r2SCAN+rVV10 gives tetragonal Tm₂Zr₂O₅Te₂ (I4/mmm) (remark: 4f moments left out) a net magnetization of 0.00 Bohr magnetons per atom.

r2SCAN+rVV10 gives CrB-type CaSi (Cmcm) a net magnetization of 0.00 Bohr magnetons per atom.

DFT-PBE gives hexagonal intermetallic LaZn₅ (P6/mmm) a net magnetization of 0.00 Bohr magnetons per atom.

DFT-PBE predicts that PbCuF6 (P-1) has a net magnetization of 0.12 Bohr magnetons per atom.

r2SCAN+U gives KMnFeO4 (P1) (remark: the magnetic order is undecided) a net magnetization of 0.29 Bohr magnetons per atom.

DFT-r2SCAN predicts that orthorhombic intermetallic MgCuAl₂ (Cmcm) has a net magnetization of 0.00 Bohr magnetons per atom.

DFT-PBEsol gives tetragonal lead mercury fluoride (PbHgF₆) (I4₁22) a net magnetization of 0.00 Bohr magnetons per atom.

DFT-r2SCAN gives orthorhombic technetium manganese boride (Tc₂MnB₃) (Cmcm) a net magnetization of 0.00 Bohr magnetons per atom.